First-principles data

YWO₄ (C2) by r2SCAN+U -> electron effective mass m* 2.80 m_0
Li₂TiGeO₅ (P4/nmm) by r2SCAN meta-GGA -> electron effective mass m* 3.70 m_0
Rb₂KScH₆ (Fm3̄m) by r2SCAN meta-GGA -> electron effective mass m* 0.87 m_0
MgCdBr₄ (C2/m) by r2SCAN+rVV10 -> electron effective mass m* 0.35 m_0
Ba₂MnF₆ (I4/mmm) by r2SCAN+U -> electron effective mass m* 0.61 m_0
Na₃Y₃PaS₈ (R3̄m) by r2SCAN meta-GGA -> electron effective mass m* 1.00 m_0
C₆H₁₂N₂O₈S₂ (P1̄) by r2SCAN+rVV10 -> electron effective mass m* 6.40 m_0
BaSrYBiO₆ (P222) by r2SCAN meta-GGA -> electron effective mass m* 0.59 m_0
C₁₅H₁₄BrN (Cc) by r2SCAN+rVV10 -> electron effective mass m* 25.00 m_0
Cs₂LiHg₃F₁₂ (R3̄) by r2SCAN meta-GGA -> electron effective mass m* 35.00 m_0
Li₁₀AuN₃ (P6̄m2) by r2SCAN meta-GGA -> electron effective mass m* 0.21 m_0
GdCr3(BO3)4 (R32) by r2SCAN+U -> electron effective mass m* 4.00 m_0